Computed values

Crystal  Theory  Barrier [eV]  Reaction energy [eV]
reaction of F3Si-OH with two HF molecules  OrbMol (a learned potential, on PBE0 structures)  0.075  -0.296
expulsion of CF2 from F(HO)(H3C)Si–CF3  MP2 (PySCF, basis: jun-cc-pV(Q+d)Z)  1.334  0.554